Crystal	Symmetry	Functional	Lattice mismatch strain on GaN(0001) (best symmetry-preserving match) [%]	MCIA on GaN(0001) (mismatch ≤ 2%) [Å²]	ε_misfit for the best simple lattice match to GaN(0001) without symmetry breaking [%]	ε_misfit on GaN(0001) (best simple lattice match) [%]
hexagonal Si2H2Se3	P6_1, No. 169	DFT-r2SCAN	1.6	35	1.6	1.6